Simulation summary

| Formula | Symmetry | System | Functional | Remark | Result |
|---|---|---|---|---|---|
| Mg2HgCdS4 | I-42m | (102) surface, ending in Mg2HgCdS4 over Mg2HgCdS4, from the bulk band edges | r²SCAN | - | electron affinity (EA) 4.4 eV |
| cuspidine-type Pr4Ga2O9 | - | Ga antisite on the Pr site (GaPr), 4e position (0.17, 0.62, 0.57), grown under conditions most conducive to this defect | r2SCAN with HSE06 band edges | - | formation energy with the Fermi level at midgap 1.97 eV |
| MgVRhIr | P4mm | (101)-oriented surface, half a plane of Mg termination above Rh | r²SCAN | - | vacuum work function 4.1 eV |
| Bi2TeO6 | P2_1/c | Te vacancy (VTe) | r2SCAN with HSE06 band edges | - | number of unpaired electrons in the +4 charge state 0.00; number of unpaired electrons in the +3 charge state 1; number of unpaired electrons in the +2 charge state 0.00; number of unpaired electrons in the +1 charge state 3; number of unpaired electrons in the 0 charge state 0.00; number of unpaired electrons in the -2 charge state 0.00 |
| Sr3LaP3 | P213 | (210) surface, ending in SrLa over P, from the bulk band edges | HSE06 | - | E_vac − E_VBM 3.3 eV |
| hexagonal BN | - | Fe_i migration, neutral charge state, unpaired electrons: 2 | r²SCAN | this method missed its lab check | hopping barrier within the (0 0 1) plane 0.78 eV |
| RbCrI3 | C2/c | (001)-oriented surface, Rb termination above 2 I, from the bulk band edges | HSE06 | - | electron affinity (EA) 3.1 eV |
| Ba7Fe(BO3)6 | P-1 | - | r²SCAN | - | volume per atom 15 Å³ per atom |
| Sb2Po2S | R-3m | - | r2SCAN+rVV10 | - | χ (monolayer) 4.05 eV; monolayer thickness excluding van der Waals radii 6.91 angstrom; strain ε of the layer when freed from the bulk -0.4 %; repeat distance per layer in the bulk 10.04 angstrom; shortest distance between atoms in adjacent layers 3.98 angstrom |
| cubic Mg2Si | - | (111)-oriented surface, Mg termination above Si | r²SCAN | - | surface energy per unit area 0.7 J/m^2 |
| CaIr2P2 | P3_221 | (10-11)-oriented surface, half a plane of Ir termination above P, from the bulk band edges | r²SCAN | - | electron affinity (EA) 4.2 eV |
| ordered Mg0.5Zn0.5Se | Pmc2_1 | (100)-oriented surface, MgSe termination above ZnSe, from the bulk band edges | HSE06 | - | E_vac − E_VBM 6.3 eV |
| Sr6Ni5O15 | R32 | (10-11) surface, ending in O over O and SrNi, from the bulk band edges | HSE06 | - | E_vac − E_VBM 5.5 eV |
| Hf3Ni4Sb4 | I-42m | (101)-oriented surface, Sb termination above Ni | r²SCAN | - | vacuum work function 4.5 eV |
| GdGa | Cmcm | (110)-oriented surface, Gd termination above Ga | r²SCAN | - | surface energy per unit area 1.4 J/m^2 |
| Gd2US5 | Pnma | (110)-oriented surface, S termination above 2 S | r²SCAN | - | Δz of surface S (positive away from the slab center) -0.17 angstrom |
| RaAu2F12 | P-4m2 | - | r2SCAN+rVV10 | - | exfoliation energy per unit area 10.6 meV Å⁻²; E_exfoliation 28 meV/atom; ionization potential (IP) of the isolated layer 10.47 eV; χ (monolayer) 7.66 eV |
| rock-salt NaBr | Fm-3m | (110) surface, ending in half a plane of NaBr over NaBr | r2SCAN+rVV10 | - | tensile surface stress τ averaged over in-plane directions 0.2 N/m |
| 2H-WSe2 | P63/mmc | N on Se's site next to a vacancy of W | HSE06 | - | complex binding energy for EF = Ev + Eg/2 (positive if bound) -0.32 eV; complex binding energy for n-type limit, EF = Ec (positive if bound) -0.79 eV |
| GaTeCl | Pnnm | - | r2SCAN+rVV10 | - | χ (monolayer) 4.10 eV; monolayer thickness excluding van der Waals radii 5.20 angstrom; repeat distance per layer in the bulk 7.20 angstrom; shortest distance between atoms in adjacent layers 3.48 angstrom |
| MnPd7P2 | I4/mmm | (103) surface, ending in half a plane of Pd over Pd and Pd | r²SCAN | - | atom-projected moment m of the Mn atoms closest to the surface 4.30 μB |
| K2NaMnO4 | Fddd | (001)-oriented surface, K termination above Na | r2SCAN+U | - | surface energy per unit area 0.5 J/m^2 |
| IrF3 | R-3c | Ir-site vanadium | r2SCAN with HSE06 band edges | further charges may be stable | number of unpaired electrons in the 0 charge state 2; number of unpaired electrons in the -1 charge state 3 |
| cubic Sc2O3 | - | H-H pair (H_i–H_i) | HSE06 | - | total magnetic moment in charge state +2 0 μB; total magnetic moment in charge state 0 0 μB; total magnetic moment in charge state -2 0 μB |
| InBr3 | R-3 | In-site Zn (ZnIn) | r2SCAN+rVV10 with HSE06 band edges | - | FWHM at 300 K of the luminescence from electron capture by a centre of charge 0 0.58 eV |
| ZrP2S7 | Fddd | (101) surface, ending in S over S, from the bulk band edges | HSE06 | - | electron affinity (EA) 4.3 eV |
| AgIn(SO4)2 | C2/m | native O interstitial (O_i) | r2SCAN with HSE06 band edges | further charges may be stable | number of unpaired electrons in the 0 charge state 2; number of unpaired electrons in the -1 charge state 1; number of unpaired electrons in the -2 charge state 0.00 |
| tungstenite (WS2) | P6_3/mmc | Mo-Cl pair (MoW–ClS) | HSE06 | at or just beyond a band edge in HSE06 | (0/-1) defect level above the top of the valence band 1.56 eV; (0/-1) defect level below the bottom of the conduction band -0.05 eV |
| SnNb(PO4)3 | R3c | (11-20)-oriented surface, 4 O termination above P and 2 P | r²SCAN | - | position of filled surface states above the valence band edge 2.72 eV; tensile surface stress τ averaged over in-plane directions 1.1 N/m |
| wurtz-stannite Li2CdSiS4 | - | Si vacancy (VSi) | HSE06 | further charges may be stable | (+2/0) defect level above the top of the valence band 1.59 eV; (+2/0) defect level below the bottom of the conduction band 2.28 eV; (0/-2) defect level above the top of the valence band 1.95 eV; (0/-2) defect level below the bottom of the conduction band 1.91 eV; (-2/-4) defect level above the top of the valence band 3.70 eV; (-2/-4) defect level below the bottom of the conduction band 0.17 eV |
| La3Ir0.625Ta0.375O7 | Cmcm | configurationally random alloy | HSE06 | - | computed Eg 1.7 eV |
| double perovskite Ca2FeSbO6 | - | (001)-oriented surface, Ca2O2 termination above 2 O, from the bulk band edges | r2SCAN+U | - | electron affinity (EA) 1.9 eV |